First-principles data

Compound & Space group & System & Functional & Remark & Result \\
\hline
PdBi2 & I4/mmm & r2SCAN structure & LAK + Boltzmann transport with a constant relaxation time & the same calculation in r2SCAN missed its lab check on Hall coefficients for a constant mean free path; without dispersion, so weakly bound layers or chains may lie too far apart; the lattice has imaginary phonons at 295 K in one or more functionals & ordinary Hall coefficient for B ∥ a and ω_cτ ≪ 1 at 295 K (R_H < 0 for electrons) -1.17 ×10⁻¹⁰ m³/C; initial slope dρ_H/dB of the ordinary Hall resistivity at 295 K for B ∥ c (negative if electron-like) -1.76 ×10⁻¹⁰ m³/C; direction-averaged initial slope dρ_H/dB of the ordinary Hall resistivity at 295 K (negative if electron-like) -1.36 ×10⁻¹⁰ m³/C \\
scandium-doped ZrO₂ in the polar Pca2_1 phase, Sc on 6.25% of cation sites with compensating V_O on 1.56% of O sites & - & (001) epitaxial film, biaxial strain of -2%, alloy modelled by one Zr₃₀Sc₂O₆₃ SQS, spatially uniform switching where the spacer layers turn polar and the polar layers turn into spacers & r²SCAN+rVV10 & - & average anion displacement relative to the cations 0.563 Å; average effective charge carried by an anion during switching -2.05 e \\
amorphous SiO₂ with 4.1×10¹⁴ OH/cm² & - & reaction O-H* + HfCl4 → O-HfCl3* + HCl at a full inhibitor layer of (3-aminopropyl)triethoxysilane (bound by APTES + H* → SiC7H18NO2* + C2H6O; 1.4 per nm²), less one molecule per cell,, A = 1.45 nm² per cell & r²SCAN+rVV10 & not checked against measurements; one patch of a glass that a learned potential made; the slab has a lower form & transition-state level, with the zero of energy at the separated reactants -0.99 eV; activation barrier from the adsorbed state 0.84 eV; transition-state energy difference between the inhibited and uninhibited surfaces (inhibited − uninhibited, each at its best site) -0.26 eV; reaction energy to the adsorbed products, relative to the separated reactants -1.10 eV; reaction energy between isolated reactants and isolated products -0.89 eV \\
wurtzite Al₀.₆₇Sc₀.₃₃N with 8.33% Ca and 8.33% Hf on the cation sublattice & - & σ = 0, single SQS configuration, Al₂₄Sc₁₆Hf₄Ca₄N₄₈ & r2SCAN & - & open-circuit longitudinal sound velocity along the c axis 7.38 km/s \\
the gas-phase dissociative electron attachment e⁻ + Sb(SiH3)3 → Sb(SiH3)2 + SiH3⁻ & - & - & PBE0-D3(BJ)//ωB97X-D3(BJ) & not checked against measurements & thermochemical onset at 0 K 1.22 eV \\
Pca2₁ HfO₂ with La on 6.25% and Ta on 6.25% of the cation sites & - & (001) film, ε_xx = ε_yy = +2%, single SQS cell (Hf₂₈La₂Ta₂O₆₄) & r²SCAN+rVV10 & - & volumetric mass density 9.956 g/cm³; effective infrared-active mode frequency 269 cm-1 \\
C & Fd-3m & F migration by the interstitial mechanism, path: the lowest for long-range travel, charge +1 & r2SCAN & a change of spin could lower the barrier; this method missed its lab check & lowest principal component of the activation elastic dipole tensor, transition state minus the orientation average of the ground state (positive if the crystal expands) -17.0 eV; middle principal value of the elastic dipole difference between the transition state and the orientational average of the ground state, positive for expansion 12.0 eV; max. principal value of the migration dipole tensor, transition state minus orientational average of the ground state (> 0 for expansion) 18.9 eV \\
reaction MoCl4(g) + 3/2 Si2H6(g) → MoSi2(s) + SiCl4(g) + 9/2 H2(g) & - & - & ωB97M-V with measured sublimation enthalpies and rev-vdW-DF2's formation energy of the solid & this method missed its lab check & enthalpy change of the reaction at 298 K -5.79 eV \\
GaAs (gallium(III) arsenide) & - & substitutional Se on the As site, q = +1, no scattering by free electrons or holes & HSE06 (partly with r²SCAN force constants) + T-matrix and Boltzmann transport & the same calculation in r2SCAN missed its lab check on dopants that give free carriers; the defect's scattering is probably a little low & phonon thermal conductivity at 300 K and a defect density of 1 × 10¹⁷ cm⁻³ 46.2 W/mK; phonon thermal conductivity at 300 K and a defect density of 1 × 10¹⁸ cm⁻³ 46.1 W/mK; lattice thermal conductivity at 300 K for a defect concentration of 1 × 10¹⁹ cm⁻³ 45.6 W/mK; phononic thermal conductivity at 300 K with 1 × 10²⁰ defects per cubic centimeter 41.2 W/mK; lattice thermal conductivity at 300 K for a defect concentration of 1 × 10²¹ cm⁻³ 25.8 W/mK \\
Te-doped t-ZrO₂ (P42/nmc, 3.12% Te on cation sites) & - & σ = 0, single SQS configuration, Zr₃₁TeO₆₄ & HSE06 on r²SCAN+rVV10 geometries & the same calculation in r2SCAN+rVV10 missed its lab check & energy relative to the polar o-phase (Pca2_1) 42.1 meV per formula unit \\
Si (silicon) & - & defect pair of As on a lattice site and Pt on a lattice site, charge -1, spin 1, about C3v symmetry, nucleus: Si with 4 Si at 2.36 to 2.37 Å, 3.8 Å from the atom with the most spin, mean of 6 alike & PBEsol on HSE06 geometries & the ground state is unsure; sensitive to the k-mesh & Voronoi atomic spin population ρ 0.034 electrons \\
TiO₂:Al,Ta (rutile, 1 Al_Ti + 1 Ta_Ti in 8 f.u.) & - & (110) layer lattice-matched by strain to MoO₂, lowest in energy of the arrangements tried, Cm space group, parent rutile cell axes with a ≤ b & LDA & the same calculation in PBEsol on the r2SCAN+rVV10 structure missed its lab check; for one orientation of the dopants & ε_∞ along a 6.05; b-axis optical permittivity 6.05; ε_∞ along c 7.31 \\
BCl₃ adsorbed on the Ru(0001) surface & - & - & rev-vdW-DF2 & - & ΔZPVE on adsorption -0.02 eV; net adsorbate charge (Bader partitioning of the electron density) -0.52 e; work function change upon adsorption at one adsorbate per 1.02 nm² -0.33 eV; maximum harmonic vibrational wavenumber of the adsorbate 529 cm-1 \\
amorphous phase of In-Ga-Zn-O with 2:3:1 cation stoichiometry & - & O atom (bonded to 2 Ga and 2 Zn at 1.87 to 2.28 Å), quenched structure 1, no defects & LAK on r²SCAN geometries & such values missed their lab check; a learned potential made the glass & electric quadrupole coupling constant C_Q of the O-17 nucleus 3.55 MHz \\
the gas-phase reaction Hf(MeCp)2(CH3)2 + cyclo[OSiH2OSiH2] → Hf(OSiH2OSiH2CH3)(MeCp)2(CH3) & - & second reactant: a molecular model of a siloxane ring of two Si; surface modeled: silica & PW6B95-D3(BJ)//ωB97X-D3(BJ) & not checked against measurements & enthalpy of reaction at 298 K -222.2 kJ mol⁻¹ \\
otherwise bare In₀.₂₅Ga₀.₇₅N(101̄0) & - & reaction H* + H* → H2(g) (recombinative desorption) at two bonded surface atoms (Ga-H and N-H), A = 1.39 nm² per surface cell & r²SCAN+rVV10 & one random arrangement of the alloy & d(H–H) at the TS (bond formed) 0.94 Å; R(Ga-H) in the transition-state geometry, bond broken 1.89 Å; R(N-H) in the transition-state geometry, bond broken 1.54 Å; lower bound on the TS imaginary frequency 1183 cm-1 \\